r²SCAN gives the Ru-Pt-Ga compound Ru2PtGa4 in #139 an interband ε2 (0.5 eV) of 96, an interband ε2 (0.75 eV) of 35, an interband ε2 (1 eV) of 20, an interband ε2 (1.25 eV) of 18, an interband ε2 (1.5 eV) of 28 and an interband ε2 (2 eV) of 14. HSE06 predicts that NaMo3O4(PO4)3 in P-1 has a computed band gap of 2.09 eV. r2SCAN + SOC predicts that SbOBr in C2/m has a valence spin splitting of 0.00 meV, a valence spin splitting coefficient α of 0.00 eV Å, a conduction spin splitting of 0.00 meV and a conduction spin splitting coefficient α of 0.00 eV Å. HSE06 gives In2S3 (indium sulfide) in #109 a computed band gap of 2.88 eV. Experiment gives In2S3 (I41/amd) a band gap of 2.1 eV. r²SCAN gives Y2IrO6 in P21/c a mean spins with what they induce (Ir) of 2.86 μB. r2SCAN+rVV10 gives C40H24N2Ni2O10 in #2 a formation energy of -0.23 eV per atom. r2SCAN+rVV10 predicts that C9H8Cl2O in P21/c has an electron mass (normal to the ab plane) of 1.5 m_e, an electron mass (along a) of 3.6 m_e and an electron mass (along b) of 3.9 m_e. r2SCAN+rVV10 shifted to the HSE06 gap predicts that C28H24Cu2N6O12 in #2 has an onset of direct absorption at 1 per μm of 3.53 eV, a computed onset above band gap of 0.15 eV, an onset of direct absorption at 10 per μm of 4.74 eV, a direct absorption at 589 nm of 0.00 per μm and an efficiency of an ideal solar cell 0.5 μm thick by direct absorption of 0.7 %. r²SCAN gives the Co-Ir-Zn-Al compound CoIrZnAl in #216 a unscreened plasma energy of free electrons of 5.08 eV, a lowest plasmon of 20.31 eV, a plasmonic quality −ε1/ε2 at 633 nm of 0.32, a sunlight absorbed by an opaque piece of 38 %, a daylight through a 10 nm film of 24 % and a mean interband ε2 from 800 to 2500 nm of 30. r²SCAN predicts that La2Ni4Sn3Ge in P-4m2 has an interband ε2 (0.5 eV) of 64, an interband ε2 (0.75 eV) of 32, an interband ε2 (1 eV) of 23, an interband ε2 (1.25 eV) of 17, an interband ε2 (1.5 eV) of 16 and an interband ε2 (2 eV) of 13. r²SCAN predicts that Be2KP3O10 in #15 has a formation energy of -2.62 eV per atom. r²SCAN predicts that RbKBeH4 (rubidium potassium beryllium hydride) in #63 has a hole mass (along c) of 1.1 m_e, a hole mass (along a) of 2.0 m_e and a hole mass (along b) of 3.2 m_e. r2SCAN+rVV10 predicts that RbTcI6 (rubidium technetium iodide) in #12 has a sizes of spin moments (with spin-orbit coupling, Tc) of 2.20 μB and a net spin moment (with spin-orbit coupling) of 2.93 μB per formula unit. r2SCAN+rVV10 predicts that ZnInSb2 in I-42d has a band centre from the Fermi level (filled shells, Sb 5s) of -8.84 eV, an electrons per atom (filled shells, Sb 5p) of 3.8 and a band centre from the Fermi level (filled shells, Sb 5p) of -2.01 eV. r²SCAN gives RbKNbF6 (rubidium potassium niobium fluoride) in #163 a magnetic moment of 0.11 μB per atom. r²SCAN gives the V-Mn-Fe compound VMn2Fe in #216 a magnetisation of 1.53 T and a spin polarisation at Fermi level of -45 %. r²SCAN gives Sc3Se2S2 in C2/m a reflectance (450 nm) of 28 %, a reflectance (550 nm) of 20 %, a reflectance (633 nm) of 16 % and a reflectance (650 nm) of 15 %. r2SCAN+rVV10 gives Ca5PoSe4 in I4/m an energy above hull of 36 meV/atom, a cohesive energy of 4.59 eV/atom, a density of 4.38 g/cm³ and a formation energy with spin-orbit coupling of -2.136 eV/atom. r²SCAN predicts that CaSn in Cmcm has a mean interband ε2 from 800 to 2500 nm of 7.7. r²SCAN gives Cu2Cr3TaS8 (copper chromium tantalum sulfide) in #51 a sizes of spin moments (with spin-orbit coupling, Cr) of 2.74 μB. r2SCAN+U+rVV10 gives AgFe2Br8 (silver iron bromide) in #12 a distance to the next valence band of its spin of 0.04 eV. r2SCAN+rVV10 predicts that Na2Cd2Se2S in C2/m has a field gradient Vzz (Se) of -4.26 ×10²¹ V/m², a field gradient's asymmetry (Se) of 0.07, a field gradient Vzz (S) of 12.0 ×10²¹ V/m², a field gradient's asymmetry (S) of 0.05, a quadrupole coupling size (S) of 20.1 MHz and a highest NQR line (S) of 10.0 MHz. r²SCAN gives SrYCuSe3 (strontium yttrium copper selenide) in #62 a field gradient Vzz (Sr) of -1.69 ×10²¹ V/m², a field gradient's asymmetry (Sr) of 0.84, a quadrupole coupling size (Sr) of 12.5 MHz, a highest NQR line (Sr) of 1.96 MHz, a field gradient Vzz (Y) of -0.89 ×10²¹ V/m² and a field gradient's asymmetry (Y) of 0.85. r²SCAN gives the Zr-Au-Al compound Zr3AuAl3 in #63 an electrons per atom (filled shells, Zr 4d) of 3.1, a band centre from the Fermi level (filled shells, Zr 4d) of -1.38 eV, an electrons per atom (filled shells, Au 5d) of 9.5, a band centre from the Fermi level (filled shells, Au 5d) of -5.61 eV, an electrons per atom (filled shells, Al 3p) of 2.4 and a band centre from the Fermi level (filled shells, Al 3p) of -2.61 eV. r²SCAN predicts that the La-Cu-Ga compound LaCu5Ga7 in #44 has a nearest neighbours (Cu–Ga) of 2.51 Å, a nearest neighbours (Cu–Cu) of 2.57 Å, a nearest neighbours (Ga–Ga) of 2.59 Å and a nearest neighbours (La–Ga) of 3.03 Å. r2SCAN+rVV10 gives the Y-Mn-Bi compound Y6MnBi2 in #189 an electrons per atom (filled shells, Bi 6p) of 3.9 and a band centre from the Fermi level (filled shells, Bi 6p) of -3.18 eV. r²SCAN predicts that Sc4AuInC2 (scandium gold indium carbide) in #187 has a states at the Fermi level per eV per atom of its element (Sc 3d) of 0.47, a states at the Fermi level per eV per atom of its element (Au 5d) of 0.033, a states at the Fermi level per eV per atom of its element (In 5s) of 0.063, a states at the Fermi level per eV per atom of its element (In 5p) of 0.36 and a states at the Fermi level per eV per atom of its element (C 2p) of 0.060. r²SCAN gives the Ca-Mg-Zn compound CaMg2Zn10 in #69 an interband ε2 (0.5 eV) of 108, an interband ε2 (0.75 eV) of 80, an interband ε2 (1 eV) of 62, an interband ε2 (1.25 eV) of 51, an interband ε2 (1.5 eV) of 42 and an interband ε2 (2 eV) of 25. r2SCAN+U gives LiCaUBr6 (lithium calcium uranium bromide) in #163 a volume of 31.6 Å³ per atom. r2SCAN+rVV10 predicts that TlNdMgCl6 (thallium neodymium magnesium chloride) in #163 (remark: 4f levels left out) has an energy above hull of 77 meV/atom, a density of 3.59 g/cm³ and a formation energy with spin-orbit coupling of -2.159 eV/atom. r²SCAN predicts that SrMg6Zn2 in P4/mmm has a states at the Fermi level per eV per atom of its element (Sr 4d) of 0.86 and a states at the Fermi level per eV per atom of its element (Zn 3d) of 0.006. r2SCAN+U gives LiMgWF6 (lithium magnesium tungsten fluoride) in #163 an electron density of states mass of 0.62 m_e, an effective density of conduction states at 300 K of 1.2e+19 per cm³, a distance to the next conduction band of its spin of 0.94 eV, a hole mass of 19 m_e, a hole density of states mass of 21 m_e and an effective density of valence states at 300 K of 2.4e+21 per cm³.